compound  symmetry  functional  electronic density of states at the Fermi level N(E_F) [per eV per atom]
hexagonal Co3U2Si  P63/mmc  DFT (r2SCAN)  0.83